Calculated properties

AgCu3O2 (space group Cmce, #64), (110) facet, film thickness 8.8 Å by PBEsol+U+D3 (remark: doubtful: it includes the strain energy of another functional's geometry) => specific surface energy 1.50 J/m²
Mg (space group R-3m, #166), (0001) facet, film thickness 13.1 Å by DFT (LDA) => specific surface energy 0.71 J/m²; vs expt.: Mg (P63/mmc): mean surface energy 0.79 J/m²
YSc2InN4 (space group C2/m, #12), (010) facet, film thickness 6.6 Å by PET-MAD-S 1.6+D3(BJ) (machine-learned potential) => specific surface energy 2.54 J/m²
ZrGeSb (space group P4/nmm, #129), (101) facet, film thickness 6.9 Å by DFT (LDA) => specific surface energy 1.45 J/m²
BAlNP (space group R3m, #160), (11-20) facet, film thickness 6.3 Å by PET-MAD-S 1.6 (machine-learned potential) => specific surface energy 1.54 J/m²
ordered Ge0.5Si0.5O2 (space group I41md, #109), (110) facet, film thickness 4.3 Å by DFT-r2SCAN (remark: doubtful: it includes the strain energy of another functional's geometry) => specific surface energy 1.20 J/m²
ordered Sc0.5In0.5N (space group C2/m, #12), (010) facet, film thickness 6.5 Å by DFT-PBE => specific surface energy 1.85 J/m²
SnGe4STe4 (space group R3m), (11-20) surface, 8.4 Å film by SCAN (remark: doubtful: it includes the strain energy of another functional's geometry) => specific surface energy 0.30 J/m²
MoP4 (space group C2/c), (001) surface, 10.8 Å film by DFT-PBEsol => specific surface energy 1.17 J/m²
2H Cu3Al martensite, (100) facet, film thickness 4.2 Å by PET-OMat-S (machine-learned potential) => specific surface energy 1.34 J/m²
NiSi2 (space group Fm-3m), (111) surface, 18.7 Å film by DFT-r2SCAN => specific surface energy 1.14 J/m²
TiAgAl2 (space group P4/mmm), (110) surface, 8.1 Å film by DFT-PBE (remark: doubtful: it includes the strain energy of another functional's geometry) => specific surface energy 1.30 J/m²
GaAlNAs (space group R3m, #160), (11-20) facet, film thickness 5.4 Å by MACE-MPA-0 (machine-learned potential) => specific surface energy 0.50 J/m²
MgZnO2 (space group P3m1), (11-20) surface, 9.9 Å film by rigid-ion Morse (force field) => specific surface energy 1.27 J/m²
MgHgTe2 (space group R3m), (11-20) surface, 6.9 Å film by revTPSS (remark: doubtful: it includes the strain energy of another functional's geometry) => specific surface energy 0.24 J/m²
Pd7Se2 (space group P21/c), (010) surface, 8.0 Å film by DFT-PBEsol => specific surface energy 1.21 J/m²